Computed values

In6PAs4Sb (P3m1), neutral In vacancy defect (site 5 of 6), 36-atom cell, from the pure elements | HSE06 (remark: doubtful: it includes the strain energy of another functional's geometry) | formation energy E_f: 2.42 eV